Calculated properties

r2SCAN run on Ca4PdPt (space group P4/mmm) finished: average QTAIM charge of Ca = 1.26 e, average QTAIM charge of Pd = -2.41 e, average QTAIM charge of Pt = -2.62 e
r2SCAN+U run on Ba2FeUO6 (space group Fm-3m) finished: average QTAIM charge of Ba = 1.59 e, average QTAIM charge of Fe = 1.94 e, average QTAIM charge of U = 2.72 e, average QTAIM charge of O = -1.30 e
r2SCAN run on Pd7ZnSb2As2 (space group I4/mmm) finished: average QTAIM charge of Pd = -0.25 e, average QTAIM charge of Zn = 0.56 e, average QTAIM charge of Sb = 0.42 e, average QTAIM charge of As = 0.17 e
r2SCAN run on EuCrO4(OH) (space group P21/c) finished: average QTAIM charge of Eu = 2.22 e, average QTAIM charge of Cr = 2.22 e, average QTAIM charge of O = -1.01 e, average QTAIM charge of H = 0.60 e
r2SCAN run on MgTiRhZn (space group F-43m) finished: average QTAIM charge of Mg = 1.58 e, average QTAIM charge of Ti = 1.34 e, average QTAIM charge of Rh = -2.10 e, average QTAIM charge of Zn = -0.82 e
r2SCAN+U+rVV10 run on TiIBr2 (space group Amm2) finished: average QTAIM charge of Ti = 1.72 e, average QTAIM charge of I = -0.51 e, average QTAIM charge of Br = -0.61 e
r2SCAN run on K6O(PO4)Cl (space group F-43m) finished: average QTAIM charge of K = 0.83 e, average QTAIM charge of P = 3.84 e, average QTAIM charge of O = -1.58 e, average QTAIM charge of Cl = -0.88 e
r2SCAN run on Sc5CoPd2 (space group Pbam) finished: average QTAIM charge of Sc = 1.37 e, average QTAIM charge of Co = -2.28 e, average QTAIM charge of Pd = -2.27 e
r2SCAN+rVV10 run on K2NaLaBr6 (space group P21/c) finished: average QTAIM charge of K = 0.86 e, average QTAIM charge of Na = 0.88 e, average QTAIM charge of La = 2.01 e, average QTAIM charge of Br = -0.77 e
r2SCAN run on CaAu4Zn6 (space group P-6m2) finished: average QTAIM charge of Ca = 1.48 e, average QTAIM charge of Au = -0.99 e, average QTAIM charge of Zn = 0.41 e
r2SCAN run on Tb4PdGa12 (space group Im-3m) finished: average QTAIM charge of Tb = 1.41 e, average QTAIM charge of Pd = -0.84 e, average QTAIM charge of Ga = -0.40 e
r2SCAN+rVV10 run on SnIrS3 (space group P21/m) finished: average QTAIM charge of Sn = 1.24 e, average QTAIM charge of Ir = 0.58 e, average QTAIM charge of S = -0.61 e